When InAl₂Ga₂PAs₄ (Cm) is calculated with r2SCAN+D3(BJ)+SOC (remark: doubtful: it includes the strain energy of another functional's geometry), the enthalpy of mixing ΔH_mix from the Cm end members InAl₄PAs₄ and InGa₄PAs₄ is 0.864 meV per atom.